We ran r²SCAN+rVV10 on La-Ta co-doped m-ZrO$_2$ (P21/c), 6.25 cat% La and 6.25 cat% Ta (+2% biaxial strain relative to the polar phase's (001) plane, lowest-energy orientation for this phase, one Zr$_{28}$La$_2$Ta$_2$O$_{64}$ SQS cell) (remark: not checked against measurements) and found that its theoretical band-gap energy (counting any defect levels) is 4.06 eV.
We ran HSE06 on r²SCAN+rVV10 geometries on w-GaN:Sc with Sc at 41.7% of cation sites ((0001) film, ε$_{xx}$ = ε$_{yy}$ = -1%, single SQS cell (Ga$_{28}$Sc$_{20}$N$_{48}$), lowest unconstrained switching pathway found, 48 f.u. switched) and found that its theoretical band-gap energy (at the transition state) is 3.51 eV.
When gallium-doped Al$_{0.67}$Sc$_{0.33}$N, hexagonal BN-like polymorph with planarity enforced, 8.33% cation-site doping (in-plane cell vectors of the wurtzite phase's (0001) plane scaled by -1% biaxial strain, one special quasi-random Al$_{28}$Sc$_{16}$Ga$_4$N$_{48}$ cell) is calculated with HSE06 on r²SCAN+rVV10 geometries (remark: this method missed its lab check), the theoretical band-gap energy (counting any defect levels) is 2.67 eV.
We ran DFT (LDA) on antipolar Pbca HfO$_2$ co-doped with 3.12% Gd on the cation sublattice and 1.56% F on the anion sublattice (zero pressure, one Hf$_{31}$GdO$_{63}$F SQS) (remark: not checked against measurements; 4f levels left out) and found that its theoretical band-gap energy (counting any defect levels) is 4.25 eV.
When perovskite SrTiO$_3$:La,Al (1 La_Sr + 1 Al_Ti per 4 f.u.) (lowest-energy configuration found, (111) film coherently strained to SrRuO$_3$, space group P1) is calculated with r²SCAN+rVV10 (remark: not checked against measurements; for one orientation of the dopants), the theoretical band-gap energy is 2.33 eV.
When wurtzite GaN with In on 8.33% of the cation sites ((0001) film at +2% biaxial strain, one quasi-random Ga44In4N48 cell) is calculated with DFT (LDA) (remark: the same calculation in HSE06 missed its lab check), the theoretical band-gap energy (counting any defect levels) is 1.63 eV.
When perovskite SrTiO$_3$:Na,F (1 Na_Sr + 1 F_O per 4 f.u.) (lowest-energy configuration found, relaxed to zero stress, space group Cm) is calculated with DD-PBE0 on r²SCAN+rVV10 geometries (remark: not checked against measurements), the theoretical band-gap energy is 3.64 eV.
When monoclinic (P21/c) ZrO2 with Gd on 12.5% of the cation sites, Ti on 6.25% of the cation sites and compensating vacancies on 3.12% of the O sites (stress-free, one quasi-random Zr26Gd4Ti2O62 cell) is calculated with hybrid DFT (HSE06) (remark: not checked against measurements; 4f levels left out), the theoretical band-gap energy (counting any defect levels) is 4.70 eV.
We ran HSE06 on r²SCAN+rVV10 geometries on ZrO$_2$ (polar orthorhombic, No. 29) doped with Ga on 6.25% of cation sites and F on 3.12% of anion sites (stress-free cell, one SQS of composition Zr$_{30}$Ga$_2$O$_{62}$F$_2$, uniform +P to -P reversal, polar ↔ spacer layers) and found that its theoretical band-gap energy (at the transition state) is 5.67 eV.
We ran DFT (LDA) on antipolar orthorhombic (Pbca) Hf0.5Zr0.5O2 with Y on 12.5% of the cation sites, Ge on 6.25% of the cation sites and compensating vacancies on 3.12% of the O sites (stress-free, one quasi-random Hf13Zr13Y4Ge2O62 cell) (remark: not checked against measurements) and found that its theoretical band-gap energy (counting any defect levels) is 3.59 eV.
We ran HSE06 on r²SCAN+rVV10 geometries on charge-compensated Pb-doped tetragonal Hf$_{0.5}$Zr$_{0.5}$O$_2$ (P42/nmc) with Pb on 6.25% of cation sites and vacancies on 3.12% of O sites (zero pressure, one Hf$_{15}$Zr$_{15}$Pb$_2$O$_{62}$ SQS) (remark: not checked against measurements; the tetragonal cell is distorted, and is tetragonal only on average) and found that its theoretical band-gap energy (counting any defect levels) is 4.43 eV.
We ran hybrid DFT (HSE06) on Zn-doped wurtzite Al$_{0.67}$Sc$_{0.33}$N with 6.25% cation substitution and compensating N vacancies on 2.08% of N sites (zero pressure, one Al$_{29}$Sc$_{16}$Zn$_3$N$_{47}$ SQS) (remark: this method missed its lab check) and found that its theoretical band-gap energy (counting any defect levels) is 2.65 eV.
We ran HSE06 on r²SCAN+rVV10 geometries on w-AlN:Yb with Yb at 25% of cation sites (zero pressure, single Al$_{36}$Yb$_{12}$N$_{48}$ SQS realization, uniform (no nucleation or domain walls) switching through the layered hexagonal structure) (remark: 4f levels left out) and found that its theoretical band-gap energy (at the transition state) is 2.98 eV.
When wurtzite AlN co-doped with Mg (8.33% of cation sites) and Zr (8.33% of cation sites) ((0001) epitaxial film, -3% biaxial strain, alloy modeled by one Al$_{40}$Mg$_4$Zr$_4$N$_{48}$ SQS) is calculated with r²SCAN+rVV10 (remark: the same calculation in HSE06 missed its lab check), the theoretical band-gap energy (counting any defect levels) is 2.98 eV.
We ran hybrid DFT (HSE06) on wurtzite Al$_{0.67}$Sc$_{0.33}$N with Mg on 4.17% of the cation sites and O on 4.17% of the anion sites (zero pressure, one Al$_{30}$Sc$_{16}$Mg$_2$N$_{46}$O$_2$ SQS) (remark: this method missed its lab check) and found that its theoretical band-gap energy (counting any defect levels) is 4.48 eV.
When the tetragonal polymorph of ZrO$_2$ (P42/nmc) with titanium replacing 6.25% of the host cations (zero pressure, one Zr$_{30}$Ti$_2$O$_{64}$ SQS) is calculated with hybrid DFT (HSE06) (remark: not checked against measurements), the theoretical band-gap energy (counting any defect levels) is 5.22 eV.
When wurtzite GaN with 50% Sc on the cation sublattice, the Sc atoms filling neighboring basal planes in turn (fully relaxed Ga$_{24}$Sc$_{24}$N$_{48}$ supercell) is calculated with hybrid DFT (HSE06) (remark: this method missed its lab check), the theoretical band-gap energy (counting any defect levels) is 3.57 eV.
When rutile-structured TiO$_2$ with Ti-site Si substitution (1 in 8 f.u.) (SG C2/m, σ$_{ij}$ = 0) is calculated with r²SCAN+rVV10 (remark: not checked against measurements), the theoretical band-gap energy is 2.22 eV.
We ran HSE06 on r²SCAN+rVV10 geometries on w-AlN:B with B at 4.17% of cation sites (zero stress, single Al$_{46}$B$_2$N$_{48}$ SQS, lowest-energy unconstrained switching path found, 48 f.u. reversed) and found that its theoretical band-gap energy (at the transition state) is 5.18 eV.
When the 180° domain wall on (010) in polar orthorhombic (Pca21) ZrO2 (with the tetragonal pattern reversed and the polar layers in register, which is locally Pbca, at +2% biaxial strain across the polar axis) is calculated with HSE06 on r²SCAN+rVV10 geometries (remark: not checked against measurements), the theoretical band-gap energy (of a single domain, on the supercell's k-mesh) is 5.53 eV, the theoretical band-gap energy (with the walls, on the supercell's k-mesh) is 5.37 eV, the valence band maximum relative to that of a single domain is -0.01 eV and the CBO relative to a single domain is -0.17 eV.
When w-GaN:Sc with Sc at 25% of cation sites ((0001) film, +3% biaxial strain, Ga$_{36}$Sc$_{12}$N$_{48}$ SQS cell, homogeneous polarization switching via the h-BN-like structure) is calculated with HSE06 on r²SCAN+rVV10 geometries, the theoretical band-gap energy (at the transition state) is 2.90 eV.
When w-Ga$_{0.75}$Sc$_{0.25}$N:In with In at 12.5% of cation sites (zero pressure, one Ga$_{30}$Sc$_{12}$In$_6$N$_{48}$ SQS) is calculated with DFT (LDA) (remark: the same calculation in HSE06 missed its lab check), the theoretical band-gap energy (counting any defect levels) is 2.19 eV.
We ran HSE06 on r²SCAN+rVV10 geometries on monoclinic P21/c HfO$_2$ with 12.5% cation-site Al doping and 3.12% of O sites vacant for charge compensation (0% biaxial strain relative to the polar phase's (001) plane, lowest-energy orientation for this phase, one Hf$_{28}$Al$_4$O$_{62}$ SQS cell) (remark: not checked against measurements) and found that its theoretical band-gap energy (counting any defect levels) is 5.55 eV.
We ran hybrid DFT (HSE06) on monoclinic P21/c ZrO$_2$ with 6.25% cation-site Lu doping and 1.56% of O sites vacant for charge compensation (zero pressure, one Zr$_{30}$Lu$_2$O$_{63}$ SQS) (remark: not checked against measurements) and found that its theoretical band-gap energy (counting any defect levels) is 5.09 eV.
We ran rev-vdW-DF2 with spin-orbit coupling on a three-layer WSe$_2$/MoSe$_2$/WSe$_2$ vdW heterostack with stacking order AbA-BcB-CbC (lowest layer first) (stacking notation starts at the bottom, capitals mark anions, common in-plane lattice imposed on the layers) (remark: not checked against measurements) and found that its theoretical band-gap energy is 0.95 eV.
When polar Pca2₁ ZrO$_2$ containing Nd on 6.25% of cation sites together with compensating O-site vacancies on 1.56% of O sites (fully relaxed, one Zr$_{30}$Nd$_2$O$_{63}$ SQS, uniform shift-across (SA) switching path through Pbcm, O passing through the cation planes) is calculated with HSE06 on r²SCAN+rVV10 geometries (remark: 4f levels left out), the theoretical band-gap energy (at the transition state) is 4.77 eV.
When antipolar orthorhombic (Pbca) Hf0.5Zr0.5O2 with Gd on 6.25% of the cation sites and compensating vacancies on 1.56% of the O sites (clamped to the polar phase's (001) plane at -1% biaxial strain, in its own lowest orientation, one quasi-random Hf15Zr15Gd2O63 cell) is calculated with DFT (r2SCAN) (remark: not checked against measurements; 4f levels left out), the theoretical band-gap energy (counting any defect levels) is 4.00 eV.
We ran HSE06 on r²SCAN+rVV10 geometries on polar orthorhombic (Pca21) HfO2 ((101) film at -3% biaxial strain, uniform polarization reversal with oxygen crossing the cation planes, through Pbcm) and found that its theoretical band-gap energy (at the transition state) is 5.99 eV.
When orthorhombic Pca2_1 HfO$_2$ with Gd and Ti on 6.25% and 3.12% of the cation sites and compensating V_O on 1.56% of the O sites (zero stress, single Hf$_{29}$Gd$_2$TiO$_{63}$ SQS, lowest-energy unconstrained switching path found, 32 f.u. reversed) is calculated with HSE06 on r²SCAN+rVV10 geometries (remark: 4f levels left out), the theoretical band-gap energy (at the transition state) is 4.87 eV.
We ran r²SCAN+rVV10 on monoclinic (P21/c) HfO2 with Si on 3.12% of the cation sites and Ti on 3.12% of the cation sites (stress-free, one quasi-random Hf30SiTiO64 cell) (remark: not checked against measurements) and found that its theoretical band-gap energy (counting any defect levels) is 3.40 eV.
We ran HSE06 on r²SCAN+rVV10 geometries on wurtzite Al$_{0.75}$Sc$_{0.25}$N doped with O (6.25% of anion sites), charge-compensated by cation vacancies (2.08% of cation sites) ((0001) epitaxial film, -1% biaxial strain, alloy modeled by one Al$_{35}$Sc$_{12}$N$_{45}$O$_3$ SQS) (remark: this method missed its lab check) and found that its theoretical band-gap energy (counting any defect levels) is 4.66 eV.
When polar Pca2₁ Hf$_{0.5}$Zr$_{0.5}$O$_2$ containing Pb on 3.12% of cation sites together with compensating O-site vacancies on 1.56% of O sites (fully relaxed, one Zr$_{16}$Hf$_{15}$PbO$_{63}$ SQS, uniform shift-across (SA) switching path through Pbcm, O passing through the cation planes) is calculated with HSE06 on r²SCAN+rVV10 geometries, the theoretical band-gap energy (at the transition state) is 4.28 eV.